crystal & system & functional & remark & vertical level above valence band of monolayer MoS2 (charge +1 to 0) [eV] & relaxation energy after the vertical transition (charge +1 to 0) [eV] & mass-weighted displacement ΔQ between the charge states (+1/0) [amu^½ Å] \\
\hline
an S vacancy near the interface of amorphous HfO2 on monolayer MoS2 & 1.5 Å into the monolayer MoS2 from interface 2, at a site bonded to 3 Mo & HSE06+D3(BJ) & one site in one model; this method missed its lab check & 0.40 & 0.21 & 3.8 \\